Task: estimate the DFT (LDA) result for rocksalt HfC ((001) in-plane biaxial strain of -1.6%).
Answer: density of states N(E) averaged over approximately E_F ± 0.2 eV 0.146 states/eV per atom

Task: estimate the DFT-PBE result for tin lead silicide (Sn2Pb3Si3) (space group Pm, monoclinic) (under biaxial strain of -2.4% in the (001) plane, other dimensions fixed).
Answer: density of states N(E) averaged over approximately E_F ± 0.2 eV 0.394 states/eV per atom and average in-plane stress (σ_xx + σ_yy)/2 (tensile > 0) -2.130 GPa

Task: estimate the DFT-PBE result for intermetallic GaBi (space group F-43m, cubic) (fixed GaSb cell) (remark: doubtful).
Answer: density of states N(E) averaged over approximately E_F ± 0.2 eV 0.070 states/eV per atom

Task: estimate the DFT-PBE result for intermetallic Ag2CuSn (space group P3m1, trigonal) (under an applied pressure of 5 GPa).
Answer: density of states N(E) averaged over approximately E_F ± 0.2 eV 0.310 states/eV per atom

Q: What does DFT-PBE give for HfNbCN (space group R3m) (-1% uniaxial strain along [0001])?
A: The density of states N(E) averaged over approximately E_F ± 0.2 eV is 0.339 states/eV per atom, the average band velocity magnitude at E_F is 6.566 10⁵ m/s, the strain energy is 1.335 meV per atom and the uniaxial stress (tension positive) is -3.608 GPa.

Q: What does RPBE give for MoSbI (space group P-6m2, hexagonal) (fixed MoAsI cell)?
A: The density of states N(E) averaged over approximately E_F ± 0.2 eV is 0.865 states/eV per atom.

Task: estimate the DFT-PBE result for intermetallic PdNi3Ag2Sn2 (space group Pm, monoclinic).
Answer: density of states N(E) averaged over approximately E_F ± 0.2 eV 0.594 states/eV per atom

Task: estimate the DFT-PBEsol result for Sc3CoBC3 (space group Cm, monoclinic).
Answer: density of states N(E) averaged over approximately E_F ± 0.2 eV 0.457 states/eV per atom

Task: estimate the DFT-PBEsol result for intermetallic HfGa (space group P-6m2, hexagonal).
Answer: density of states N(E) averaged over approximately E_F ± 0.2 eV 1.068 states/eV per atom and average band velocity magnitude at E_F 3.946 10⁵ m/s

Q: What does DFT (LDA) give for iridium cobalt silicide (IrCoSi2) (space group Pmc2_1, orthorhombic)?
A: The density of states N(E) averaged over approximately E_F ± 0.2 eV is 0.345 states/eV per atom.

Q: What does rev-vdW-DF2 give for ZrTiS3Se (space group P3m1) (+2% uniaxial strain along [11-20], other dimensions held)?
A: The density of states N(E) averaged over approximately E_F ± 0.2 eV is 0.198 states/eV per atom, the strain energy is 2.907 meV per atom and the uniaxial stress (tension positive) is 2.347 GPa.

Q: What does DFT (LDA) give for scandium yttrium nitride (Sc2YN3) (space group I4/mmm, tetragonal)?
A: The density of states N(E) averaged over approximately E_F ± 0.2 eV is 0.031 states/eV per atom.

Task: estimate the RPBE result for intermetallic Li2Pb (space group Fm-3m, cubic) (remark: doubtful).
Answer: density of states N(E) averaged over approximately E_F ± 0.2 eV 0.623 states/eV per atom

Task: estimate the DFT-r2SCAN result for Mn8CN (space group Fm-3m) (remark: doubtful: the result may owe much to the strain of another method's geometry).
Answer: density of states N(E) averaged over approximately E_F ± 0.2 eV 0.586 states/eV per atom, near-E_F spin polarization 10.32 % and max. atomic spin moment m_s 3.678 μ_B

Q: What does DFT-PBEsol give for molybdenum nitride (Mo2N) (space group R-3m, rhombohedral) ([0001]–[1-100] shear strain: +2.25%)?
A: The density of states N(E) averaged over approximately E_F ± 0.2 eV is 0.561 states/eV per atom, the average band velocity magnitude at E_F is 4.148 10⁵ m/s, the strain energy is 2.055 meV per atom and the tangential stress is 2.570 GPa.

Q: What does WC give for hafnium tungsten silicide (HfWSi4) (space group F222, orthorhombic)?
A: The density of states N(E) averaged over approximately E_F ± 0.2 eV is 0.265 states/eV per atom.

Task: estimate the rev-vdW-DF2 result for Ta4PI (space group P4mm, tetragonal) (remark: doubtful).
Answer: density of states N(E) averaged over approximately E_F ± 0.2 eV 0.619 states/eV per atom

Q: What does DFT-PBE give for HfNb2CN2 (space group P3m1, trigonal) ((11-20) in-plane biaxial strain of +2%)?
A: The density of states N(E) averaged over approximately E_F ± 0.2 eV is 0.436 states/eV per atom.

Q: What does DFT (LDA) give for ordered Ba0.5Sr0.5Si2 (space group P2/m, monoclinic) ((010) in-plane biaxial strain of +1.5%)?
A: The density of states N(E) averaged over approximately E_F ± 0.2 eV is 0.257 states/eV per atom, the strain energy is 3.714 meV per atom and the average in-plane stress (σ_xx + σ_yy)/2 (tensile > 0) is 1.708 GPa.

Q: What does DFT (LDA) give for intermetallic MnCoNi (space group P3m1, trigonal) (under biaxial strain of +3% in the (0001) plane, other dimensions fixed)?
A: The density of states N(E) averaged over approximately E_F ± 0.2 eV is 1.838 states/eV per atom, the average band velocity magnitude at E_F is 2.309 10⁵ m/s and the max. atomic spin moment m_s is 0.002 μ_B.

Q: What does DFT-PBEsol give for intermetallic Cu2AgIn (space group F-43m, cubic)?
A: The density of states N(E) averaged over approximately E_F ± 0.2 eV is 0.265 states/eV per atom, the average band velocity magnitude at E_F is 12.89 10⁵ m/s, the elastic tensor component C11 is 115.6 GPa, the elastic tensor component C12 is 122.8 GPa and the elastic tensor component C44 is 46.94 GPa.

Q: What does DFT (LDA) give for corundum V2O3 ([0001]–[1-100] shear strain: +4.5%) (remark: doubtful)?
A: The density of states N(E) averaged over approximately E_F ± 0.2 eV is 0.457 states/eV per atom and the near-E_F spin polarization is 6.95 %.

Q: What does DFT (LDA) give for ordered SnCdSe1.5Te0.5 (space group Pmmm, orthorhombic) ((001) in-plane biaxial strain of +0.75%)?
A: The density of states N(E) averaged over approximately E_F ± 0.2 eV is 0.193 states/eV per atom.

Task: estimate the DFT-r2SCAN result for intermetallic TiAl (space group P-6m2, hexagonal) ((0001) in-plane biaxial strain of -2%).
Answer: density of states N(E) averaged over approximately E_F ± 0.2 eV 0.993 states/eV per atom and average band velocity magnitude at E_F 3.447 10⁵ m/s

Task: estimate the DFT (LDA) result for a two-dimensional (2D) nanosheet of TiOCl.
Answer: density of states N(E) averaged over approximately E_F ± 0.2 eV 0.466 states/eV per atom

Q: What does PW91 give for NbSbI (space group P-6m2, hexagonal)?
A: The density of states N(E) averaged over approximately E_F ± 0.2 eV is 0.623 states/eV per atom.

Q: What does DFT-PBEsol give for Ni2In2SnSb (space group P-4m2) (on the lattice of Au2In2SnSb)?
A: The density of states N(E) averaged over approximately E_F ± 0.2 eV is 0.585 states/eV per atom.

Task: estimate the revTPSS result for intermetallic TiTaWMo (space group Cmm2, orthorhombic) ((010) in-plane biaxial strain of -1.6%).
Answer: density of states N(E) averaged over approximately E_F ± 0.2 eV 1.003 states/eV per atom

Task: estimate the DFT-PBEsol result for alpha-Sn (space group Fd-3m) (-0.5% biaxial strain in the (111) plane).
Answer: density of states N(E) averaged over approximately E_F ± 0.2 eV 0.046 states/eV per atom

Q: What does PW91 give for copper thallium selenide (Cu2TlSe2) (space group I4/mmm, tetragonal)?
A: The density of states N(E) averaged over approximately E_F ± 0.2 eV is 0.502 states/eV per atom.

Task: estimate the DFT-PBEsol result for Ni2CoInBi (space group P3m1).
Answer: density of states N(E) averaged over approximately E_F ± 0.2 eV 1.328 states/eV per atom, near-E_F spin polarization -64.33 % and max. atomic spin moment m_s 1.425 μ_B

Q: What does SCAN give for VW2Ge3Si3 (space group Cm, monoclinic) ((001) in-plane biaxial strain of -4.5%)?
A: The density of states N(E) averaged over approximately E_F ± 0.2 eV is 0.281 states/eV per atom.